- SiF3CH3_ads → SiF2CH3_ads + F_ads on silicon-terminated NiSi2(111): optB88-vdW//rev-vdW-DF2 (remark: the same calculation in rev-vdW-DF2 missed its lab check) E_TS − E_IS, with the adsorbed reactant as initial state 1.17 eV, apparent activation energy relative to the gas-phase reactant 0.82 eV
- reaction Al(MeCp)I* → Al(MeCp)* + I* on Al/Sc-terminated Al3Sc(111): rev-vdW-DF2 (remark: this method missed its lab check; an adsorbate has partly split) E_TS − E_IS, with the adsorbed reactant as initial state 0.05 eV
- reaction SiBr2I* → SiBr2* + I* on Si-terminated ZrSi2(021) (axes c < a < b): rev-vdW-DF2 (remark: this method missed its lab check) E_TS − E_IS, with the adsorbed reactant as initial state 0.01 eV
- reaction Ru(CH2CHCHCH2)(PhEt)* → Ru(PhEt)* + CH2CHCHCH2* on Ru(10-11), PhEt: ethylbenzene: RPBE//rev-vdW-DF2 (remark: the barrier may be far too high, as the path may not begin at the reactant's lowest pose; the saddle is mainly another motion than the bond's breaking) E_TS − E_IS, with the adsorbed reactant as initial state 0.57 eV, apparent activation energy relative to the gas-phase reactant -1.39 eV
- loss of one Br atom from adsorbed SiBrI to the surface, forming SiI* and Br*, on Si-terminated TiSi2 (C54) (111): rev-vdW-DF2 (remark: this method missed its lab check; the saddle has no imaginary mode on a rigid slab) E_TS − E_IS, with the adsorbed reactant as initial state 0.41 eV
- CHNH2_ads → CNH2_ads + H_ads on aluminum-terminated RuAl(100): rev-vdW-DF2 (remark: this method missed its lab check) E_TS − E_IS, with the adsorbed reactant as initial state 1.05 eV
- the reaction SiH2Br* → SiHBr* + H* on Mo(110): optB88-vdW//rev-vdW-DF2 (remark: the same calculation in rev-vdW-DF2 missed its lab check) E_TS − E_IS, with the adsorbed reactant as initial state 0.13 eV
- the reaction Ir(hfac)* → Ir* + hfac* on Ir(111), hfac: hexafluoroacetylacetonate: RPBE//rev-vdW-DF2 (remark: the barrier may be too low, as DFT didn't follow the whole path; DFT didn't follow the whole path) E_TS − E_IS, with the adsorbed reactant as initial state 2.05 eV